DFT results

[DFT (PBE)] AlBaHSi (space group P3m1, #156), (0001)-plane biaxial strain: -0.8%: avg. in-plane stress (+ = tension) = -1.161 GPa